Calculated properties

formula; case; theory; pre-kick mean O-Zn bond length to the surface [Å]; Bader partial charge on the recoil oxygen atom before it is kicked [e]; mean partial charge from Bader analysis on the zinc attached to it before momentum transfer [e]
rearranged form of fluorinated wurtzite ZnO(10-10), with F; recoil ejection of O from the surface, kick along the outward normal to the O atom, which has 4 O-Zn bonds to the surface and lies 1.75 Å below the highest atom, 1.34 nm² cell at 0 K; r²SCAN; 1.99; -1.25; 1.35